TaPtAl (F-43m) (elements: metals) was studied in r2SCAN meta-GGA, where its E_form of the lowest-energy stoichiometric antisite pair equals 3.24 eV. Mg5TeSe3S (R3m) was studied in HSE06+D3, where its E_form of the lowest-energy stoichiometric antisite pair equals 7.56 eV. Within r2SCAN meta-GGA, MnAs2 (Pa-3) (elements: metals) is found to have an E_form of the lowest-energy stoichiometric antisite pair of 1.64 eV. Within HSE06 hybrid DFT, ScWN3 (R3c) is found to have an E_form of the lowest-energy stoichiometric antisite pair of 1.50 eV. Within r2SCAN meta-GGA, Heusler Ni2FeAl (elements: metals) is found to have an E_form of the lowest-energy stoichiometric antisite pair of 0.17 eV. Within r2SCAN meta-GGA, ScRhTe (P63mc) (elements: metals) (remark: another defect is cheaper) is found to have an E_form of the lowest-energy stoichiometric antisite pair of 3.94 eV. CuSbS (Pnma) was studied in r2SCAN meta-GGA, where its E_form of the lowest-energy stoichiometric antisite pair equals 1.40 eV. Within r2SCAN meta-GGA, ScRhGe (Ima2) is found to have an E_form of the lowest-energy stoichiometric antisite pair of 2.39 eV. Ag2SnTe2Se (Cmc21) was studied in r2SCAN+rVV10 (remark: another defect is cheaper), where its E_form of the lowest-energy stoichiometric antisite pair equals 0.85 eV. Zn2TeS (Cm) was studied in r2SCAN meta-GGA, where its E_form of the lowest-energy stoichiometric antisite pair equals 4.51 eV. CaCu5-type lanthanum pentanickel (elements: metals) was studied in r2SCAN meta-GGA (remark: another defect is cheaper), where its E_form of the lowest-energy stoichiometric antisite pair equals 4.93 eV. Within r2SCAN meta-GGA, BaPdSnS4 (I4/mcm) (elements: metals) is found to have an E_form of the lowest-energy stoichiometric antisite pair of 3.37 eV. Cu2ZnSnSeS3 (P1) was studied in r2SCAN meta-GGA, where its E_form of the lowest-energy stoichiometric antisite pair equals 0.22 eV. Within r2SCAN meta-GGA, Li13Zn4N7 (R-3m) is found to have an E_form of the lowest-energy stoichiometric antisite pair of 0.17 eV. Within r2SCAN meta-GGA, Co2HfSi (P63/mmc) is found to have an E_form of the lowest-energy stoichiometric antisite pair of 1.80 eV. Within r2SCAN meta-GGA, ErCd2 (P6/mmm) is found to have an E_form of the lowest-energy stoichiometric antisite pair of 1.50 eV. HfSi2P4 (R3m) (elements: metals) was studied in r2SCAN meta-GGA, where its E_form of the lowest-energy stoichiometric antisite pair equals 2.31 eV. Tb2Te2Se (Pnma) (elements: metals) was studied in r2SCAN+rVV10, where its E_form of the lowest-energy stoichiometric antisite pair equals 3.05 eV. Within r2SCAN meta-GGA, Nb2SiC (P63/mmc) (elements: metals) is found to have an E_form of the lowest-energy stoichiometric antisite pair of 4.66 eV. Ir2Si3S3 (R-3) (elements: metals) was studied in r2SCAN+rVV10, where its E_form of the lowest-energy stoichiometric antisite pair equals 4.23 eV. Mn7Co (Im-3m) was studied in r2SCAN meta-GGA, where its E_form of the lowest-energy stoichiometric antisite pair equals -0.50 eV. MnFe3GeTe2Br2 (P3m1) (elements: metals) was studied in r2SCAN meta-GGA, where its E_form of the lowest-energy stoichiometric antisite pair equals 1.20 eV. ruthenium sesquisilicide (Ru2Si3) (Pca21) was studied in r2SCAN meta-GGA, where its E_form of the lowest-energy stoichiometric antisite pair equals 3.74 eV. Sc8InS4 (I4/m) was studied in r2SCAN meta-GGA, where its E_form of the lowest-energy stoichiometric antisite pair equals 2.99 eV.